When rock-salt strontium oxide (Fm-3m) is calculated with DD-RSH-CAM, the computed band gap is 6.20 eV. Experiment gives it a band gap of 5.8 eV.
When WMoN<sub>4</sub> (P-6m2) (m/n superlattice, m = 1, n = 1) is calculated with DFT-LDA, the computed band gap is 1.06 eV.